crystal & symmetry & system & theory & remark & result \\
\hline
Ta$_{2}$Nb$_{2}$MoP$_{5}$ & #187 & neutral Ta self-interstitial, periodic cell with 30 atoms & HSE & - & electronic DOS in a window of about ±0.4 eV centered on the Fermi energy 0.287 states/eV per atom \\
Sc2AgGa & P4/mmm & neutral Ga vacancy, 32-atom cell & HSE & - & electronic DOS in a window of about ±0.4 eV centered on the Fermi energy 0.522 states/eV per atom \\
dinickel boride & #140 & S replacing B, sublattice concentration 1/8 & HSE03 & - & electronic DOS in a window of about ±0.4 eV centered on the Fermi energy 0.352 states/eV per atom \\
Hf$_{3}$Zr$_{3}$CN$_{3}$ & #1 & neutral Hf vacancy (site 3 of 3), periodic cell with 30 atoms & r2SCAN+rVV10 & - & electronic DOS in a window of about ±0.4 eV centered on the Fermi energy 0.434 states/eV per atom \\
calcium iridate & #63 & - & r2SCAN+rVV10 & - & electronic DOS in a window of about ±0.4 eV centered on the Fermi energy 0.508 states/eV per atom \\
SrNiSiN & #129 & As replacing N, sublattice concentration 1/8 & HSE & - & electronic DOS in a window of about ±0.4 eV centered on the Fermi energy 0.258 states/eV per atom \\
Zr$_{3}$CuN & #63 & - & TM & - & electronic DOS in a window of about ±0.4 eV centered on the Fermi energy 0.669 states/eV per atom \\
LaNiGa & #194 & neutral Ni vacancy, periodic cell with 24 atoms & GGA-PBEsol & - & electronic DOS in a window of about ±0.4 eV centered on the Fermi energy 0.976 states/eV per atom \\
La$_{2}$Pd$_{3}$NiGa$_{2}$ & #156 & neutral Pd self-interstitial, periodic cell with 32 atoms & r2SCAN+rVV10 & doubtful: a label or description may not fit the structure that was computed & electronic DOS in a window of about ±0.4 eV centered on the Fermi energy 0.567 states/eV per atom \\
Heusler TmPd2In & - & - & LDA+U & - & electronic DOS in a window of about ±0.4 eV centered on the Fermi energy 1.485 states/eV per atom; spin polarization P close to the Fermi level -66.68 %; largest local magnetic moment (spin contribution) 1.526 μ_B \\
Nb$_{13}$Rh$_{3}$ & #38 & Pt replacing Rh (next to 11 Nb and 3 Rh), sublattice concentration 1/6 & r²SCAN & - & electronic DOS in a window of about ±0.4 eV centered on the Fermi energy 0.806 states/eV per atom \\
ZrTi$_{2}$Co$_{2}$Si$_{3}$ & #63 & - & GGA-PBEsol & - & electronic DOS in a window of about ±0.4 eV centered on the Fermi energy 0.775 states/eV per atom; Zr$_{3}$Co$_{2}$Si$_{3}$–Ti$_{3}$Co$_{2}$Si$_{3}$ mixing energy (Cmcm endmembers as reference) 8.479 meV atom⁻¹ \\
VMo2NbS8 & Cm & neutral H interstitial, 24-atom cell & HSE06+D3(BJ) & - & electronic DOS in a window of about ±0.4 eV centered on the Fermi energy 0.257 states/eV per atom \\
PtAgF$_{6}$ & #148 & neutral Pt vacancy, periodic cell with 32 atoms & SCAN+rVV10 & - & electronic DOS in a window of about ±0.4 eV centered on the Fermi energy 0.768 states/eV per atom \\
Mg6AlO8 & Fm-3m & - & r²SCAN & - & electronic DOS in a window of about ±0.4 eV centered on the Fermi energy 0.566 states/eV per atom \\
La$_{2}$AlGe$_{2}$ & #127 & neutral Ge vacancy, periodic cell with 30 atoms & r²SCAN & - & electronic DOS in a window of about ±0.4 eV centered on the Fermi energy 0.487 states/eV per atom \\